## NHN(a) → NH(a) + N(a) step on the TiN(100) slab with a terminating layer of N and Ti atoms
r2SCAN+rVV10//rev-vdW-DF2 results
remark: the same calculation in rev-vdW-DF2 missed its lab check; a much lower path may exist
activation energy (Ea) relative to the adsorbed reactant state: 1.97 eV

## Si-Ge bond-breaking step in wet etching of SiGe (modeled by the SiH(GeH₃)F-GeH₃ cluster) by liquid water, model with 3 extra explicit waters, reacting associatively in pure water
PBE0-D3(BJ)/SMD//B3LYP-D4 results
remark: this method missed its lab check; ωB97M-V's barriers for Ge and SiGe are far above those from measured etch rates
Gibbs energy of activation at 25 °C taken as the largest increase from the reactants or any preceding minimum: 72.9 kJ/mol
log10(k_Eyring/s⁻¹) per bond at 25 °C in pure water: 0.0

## diamond cubic Si in Fd-3m, Na on Si's site, in the growth that favours it most, with chemical potentials relative to the elements of -0.14 eV for Na and 0 eV for Si
r2SCAN with HSE06 band edges results
remark: not checked against measurements
formation energy at the VBM for charge state +1: 3.59 eV
formation energy at the VBM for charge state 0: 4.08 eV
formation energy at the VBM for charge state -1: 5.02 eV
formation energy at the VBM for charge state -2: 6.17 eV
formation energy (EF = Eg/2): 4.08 eV

## YRh₂B₂C in I4/mmm, tetragonal, crystal structure from r2SCAN
r2SCAN with spin–orbit coupling + Boltzmann transport with a constant mean free path results
remark: the same calculation in r2SCAN missed its lab check
low-field Hall coefficient R0 for H ∥ a at T = 295 K: 3.14 ×10⁻¹⁰ m³/C
initial slope dρ_H/dB of the ordinary Hall resistivity at 295 K for B ∥ c (negative if electron-like): 3.40 ×10⁻¹⁰ m³/C
295 K ordinary Hall coeff. (low field, avg. over directions, − for electrons, + for holes): 3.23 ×10⁻¹⁰ m³/C

## pristine Cu(111), reaction C5H7O2* + H2 → Hacac + H* at a full inhibitor layer of acetylacetone (enol) (bound by Hacac → C5H7O2* + ½ H2; 2.7 per nm²), 1.48 nm² periodic slab, gas held at 10 Pa
transition-state theory on optB88-vdW//r2SCAN+rVV10 results
remark: r2SCAN+rVV10 missed its lab check on layers' densities and losses
decadic logarithm of the reverse reaction rate constant, k in s⁻¹, at 250 °C: 9.3
Ea for desorption of the gaseous product (Arrhenius, 250 °C): 0.47 eV
log10[k_des(product) (s⁻¹)] at 250 °C: 12.5
log10 of the reaction probability per surface collision at 250 °C: -8.3

## Si(NHSiH₃)(NH₂)₂-NH₂ + H₃O⁺ acid hydrolysis reaction in water (Si–N cleavage, silicon nitride cluster model), 3 extra explicit H2O, [etchant] = 1 M, associative pathway
ωB97M-V/C-PCM//B3LYP-D4 results
remark: this method missed its lab check
Gibbs free energy of the product complex relative to the separated reactants at 25 °C: -120.5 kJ/mol

## amorphous InGaZnO_x (In/Ga/Zn molar ratio 4/2/3), In atom (bonded to 6 O at 2.04 to 2.29 Å), melt-quench model no. 4, without defects
r2SCAN with semicore states results
remark: such values missed their lab check, which had only other elements; a learned potential made the glass
C_Q(¹¹⁵In): -303 MHz

## a single Rh adatom at an A step (with a square microfacet), with Ge in every second site of its edge, of Rh(111)
RPBE results
remark: the adatom is metastable, as it's lower once it enters or rearranges the surface; the added element's arrangement is assumed
energy at the lower step edge relative to the terrace: -1.053 eV

## InGaZnO₄ in P2/m, monoclinic, N substitutional on O (N_O), ordered cations, at the O site with nearest neighbours 2 Ga + 2 Zn (d_avg = 1.99 Å), spin moment 2 μB in the +3 charge state and 1 μB in the +2 charge state
DD-r2SCAN results
remark: one charge is never the lowest (negative U); the spin is unsure; an unsure charge correction; such barriers missed their lab check, and real ones can be far lower
Marcus barrier for conduction-band electron capture by the +3 charge state: 0.11 eV
ΔEb for hole capture, q = +2 (classical, from potential energy curves along the configuration coordinate): 0.01 eV
hole capture barrier from Marcus theory (initial charge state +2): 0.00 eV

## N-vacancy center plus extra S in the near-interface region of the Si₃N₄/Si(001) structure, depth in Si = 0.1 Å, relative to interface 1
HSE06 hybrid DFT results
remark: one site in one model; shallow levels aren't counted
q for all EF within the Si band gap: 1 e

## a 6-atom W cluster on Ir(111), lowest heaped or upright form
r2SCAN+rVV10 results
shortest W-W bond length in the cluster: 2.42 Å
distance to the nearest surface Ir atom: 2.50 Å
cluster net charge from Bader analysis: 2.70 e
Hirshfeld-partitioned net spin moment on the supported cluster: 0.0 μ_B
adhesion energy relative to the free cluster frozen in its supported geometry (positive = bound): 21.29 eV

## Ti₂AlN in P6₃/mmc, hexagonal, Cu diffusion via vacancies, occupying the Al lattice site, associated with a missing Al atom
r2SCAN meta-GGA results
remark: not checked against measurements
solute–vacancy binding enthalpy at 0 K (positive when the pair is bound): -0.03 eV

## Ru(0001) surface with a 1/4 ML p(2×2) oxygen adlayer in hcp hollow sites, surface Ru atom (bonded to 9 Ru, and to Sn of the adsorbate; 1.2 Å below the adsorbate-free surface's top heavy atom) beside intact adsorbed Sn(NMe2)4, surface concentration Γ = 0.99 nm⁻²
r2SCAN+rVV10 results
remark: at best metastable, as a reacted form is lower; a bond of the surface opens
d_min(Ru–Ru): 2.56 Å
largest bonded Ru–Ru distance: 2.76 Å
d(Ru–Sn_ads): 2.83 Å

## gaseous GaH3(py)⁻, doublet, anion of: trihydrido(pyridine)gallium
ωB97X-D3(BJ) results
centre-to-ligand Ga–H distance: 1.608 Å
r(Ga-N): 1.983 Å
θ_min(H–Ga–H): 112 deg
largest ∠H–Ga–H: 115 deg
H-Ga-N bond angle (min.): 105 deg
widest angle at gallium between Ga–H and Ga–N bonds: 107 deg

## alpha-Si₃N₄, Ga substitutional on Si (Ga_Si), at the 6c position, 4 × N at ⟨d⟩ = 1.73 Å
DD-RSH-CAM results
remark: a lower state may be missing; this method missed its lab check
acceptor level (0/-) above Ev: 1.45 eV
acceptor level (0/-) below Ec: 5.80 eV

## pristine W(110), reaction MoO2Cl2 → MoOCl2* + O* at a full inhibitor layer of acetic acid (bound by AcOH → C2H3O2* + ½ H2; 7.4 per nm²), lateral cell area: 1.48 nm²
r2SCAN+rVV10 results
remark: not checked against measurements; the inhibitors move aside, over an unknown barrier
ΔE_rxn (separated reactants → adsorbed products): 0.53 eV

## the gas-phase reaction AsH2(OtBu) → AsH2 + OtBu
PBE0-D3(BJ) results
R(As-O_LG) in the reactant, LG = leaving group: 1.782 Å
total WMBO to the leaving ligand: 0.85
relaxed force constant of the cleaved bond, before cleavage: 347 N/m
Bader fragment charge of the leaving ligand before dissociation: -0.59 e
electronic dissociation energy with fragments kept at their geometries in the reactant: 282 kJ/mol

## gas-phase reaction InMe2(CF3) → InMe2 + CF3
CCSD(T)//PBE0-D3(BJ) results
remark: not checked against measurements
bond-breaking enthalpy at 298 K: 273.4 kJ/mol

## [SnF₃(OH)(H₂O)₂](aq) + HF(aq) = [SnF₄(H₂O)₂](aq) + H₂O
PBE0-D3(BJ)/SMD//B3LYP-D4 with no outer waters results
remark: not checked against measurements, and ωB97M-V/SMD's mean absolute error on binding constants is 8.1 log units
log_10 K (25 °C): 5.7

## HCHO adsorbed on silanol-terminated α-cristobalite SiO₂(101), 4.9 single (non-geminal) silanols per nm², coverage 0.61 per nm², reacted: CH3O2 (with OH from the surface, on Si)
rev-vdW-DF2//r2SCAN+rVV10 results
remark: the same calculation in r2SCAN+rVV10 missed its lab check; other products may be lower
reactive chemisorption energy, gas-phase reference (negative = exothermic): -0.94 eV

## ZnO (P63mc) with I on 2.78% of the O sites (1.2×10²¹ cm⁻³), periodic array of neutral dopants, at the undoped r2SCAN lattice, no spin-orbit coupling
LAK on r2SCAN geometries results
remark: the same calculation in HSE06 missed its lab check
EF relative to the VB edge: 2.659 eV
increase in the optical absorption threshold energy: 1.333 eV
m*_opt (electrons): 0.466 m0
Drude plasma frequency: 1.86 eV

## elementary step Al(CH₃)₃* → Al(CH₃)₂* + CH₃* over the Al/Sc termination of Al₃Sc(111) after deposition of 16.4 Al atoms per nm², simulation cell of 1.16 nm² in the surface plane
optB88-vdW//rev-vdW-DF2 results
remark: the same calculation in rev-vdW-DF2 missed its lab check on clean surfaces' barriers; the surface itself rearranges; the layer rearranges into a lower form than its reference; an adsorbed state may be short-lived; only an estimate, as no saddle converged; the top lies below the separated reactants or products
activation energy of the reverse reaction from the separately adsorbed products: 0.29 eV

## gas-phase ligand-exchange reaction GeCl₄ + SiH₂Cl₂ → GeHCl₃ + SiHCl₃
transition-state theory with Eckart tunneling on PBE0-D3(BJ)//ωB97X-D3(BJ) results
remark: not checked against measurements
log₁₀[k∞(100 °C)/(cm³ molec⁻¹ s⁻¹)]: -36.0
log₁₀[k∞(200 °C)/(cm³ molec⁻¹ s⁻¹)]: -31.6
log₁₀[k∞(300 °C)/(cm³ molec⁻¹ s⁻¹)]: -28.7
log₁₀[k∞(400 °C)/(cm³ molec⁻¹ s⁻¹)]: -26.6

## Si-rich antiphase boundary on (1 1 1) with displacement vector 1/2[1 0 0] in fluorite CoSi2
RPBE results
remark: not checked against measurements
APB formation energy per unit area, elemental Si as the reservoir: 0.510 J m⁻²